Crystal & Symmetry & System & Method & Remark & Substitutional energy [eV] \\
\hline
Ag1 Zn2 Zr3 & No. 123 & vanadium atom occupying a zirconium lattice site (13-fold site), 1 out of 12 & PBEsol & - & 1.08 \\
Ge1 S7 Sb4 & No. 164 & aluminum atom occupying a germanium lattice site (Al_Ge), 1 out of 4 & LDA & doubtful: it includes the strain energy of another functional's geometry & -0.98 \\
I1 Pd1 Te1 & No. 131 & copper atom occupying a palladium lattice site (Cu_Pd), 1 out of 8 & HSE06 & - & 0.98 \\
famatinite Cu3SbS4 & No. 121 & titanium atom occupying an antimony lattice site (Ti_Sb), 1 out of 4 & HSE06 & - & -2.85 \\
L21 TiCu2Al & - & zinc atom occupying an aluminum lattice site (Zn_Al), 1 out of 8 & PBEsol & - & 0.40 \\
D024 TiPt3 & No. 194 & cadmium atom occupying a platinum lattice site (Cd_Pt) (site 1 of 2), 1 out of 24 & r²SCAN+SOC & - & 1.24 \\
K1 P1 Zn1 & No. 194 & arsenic atom occupying a phosphorus lattice site (As_P), 1 out of 8 & TM & doubtful: it includes the strain energy of another functional's geometry & 0.00 \\
LaCu2Al3 & P6/mmm & Pd substituting for Cu, 1 in 18 & r2SCAN & - & -1.34 \\